DFT results

formula, space group, case, method, remark, substitution energy [eV]
ScCu₆Si₂, "P4/mmm, #123", "Hf-on-Sc substitution, 1 in 4", hybrid DFT (HSE06), doubtful: it includes the strain energy of another functional's geometry, 0.4
Fr₂ScAgCl₆, "I4/mmm, #139", "S-on-Cl substitution, 1 in 18", r2SCAN+D3(BJ), -, 3.0
Fe₄Al₃B₂, "P4/mmm, #123", "Sn-on-Al substitution (next to 2 Al, 4 B and 8 Fe), 1 in 12", r2SCAN+rVV10, -, 3.5
NbW2S3Se3, P3m1, "V substituting for Nb, 1 in 4", r2SCAN+D3(BJ), -, 0.2
4Hb-TaSe2, P63/mmc, "Bi substituting for Ta (site 1 of 2), 1 in 16", r2SCAN+D3(BJ), "doubtful: the cells may differ in a second way, such as a distortion that only some of them made, so their differences needn't come from the stated change", 3.4
CsCl-type RuSi, Pm-3m, "W substituting for Si, 1 in 16", DFT-PBEsol, -, 3.2
W₆IrCo, "Pm3̄, #200", "In-on-Ir substitution, 1 in 4", DFT-PBEsol, -, 2.0
Ba₂AgZn₇, "P4̄m2, #115", "Al-on-Zn substitution (site 3 of 5), 1 in 28", vdW-DF2, doubtful: it includes the strain energy of another functional's geometry, 0.0
Pt3CuAl2, P4/mmm, "Zn substituting for Cu, 1 in 4", hybrid DFT (HSE06), -, -0.7
TiPd₂, "I4/mmm, #139", "Li-on-Pd substitution, 1 in 18", DFT (r2SCAN), -, 0.4
TaWCo₉Cu, "R3m, #160", "Ti-on-Ta substitution, 1 in 4", DFT-PBEsol, -, -0.3
Y₄Zr₃O₁₂, "P1̄, #2", "H-on-O substitution (site 1 of 6), 1 in 24", r2SCAN+D3(BJ), doubtful: it includes the strain energy of another functional's geometry, 5.9
KTaN₂, "I4̄2d, #122", "O-on-N substitution, 1 in 16", hybrid DFT (HSE06), doubtful: it includes the strain energy of another functional's geometry, -1.0
InGaPSb, "I2₁2₁2₁, #24", "As-on-P substitution, 1 in 8", DFT (r2SCAN), -, 0.0
FeGa, "R3̄m, #166", "Mg-on-Ga substitution (site 1 of 3), 1 in 13", DFT (r2SCAN), -, 1.5
La₃SnO₃, "P1̄, #2", "As-on-O substitution (site 3 of 3), 1 in 12", hybrid DFT (HSE06), -, 4.2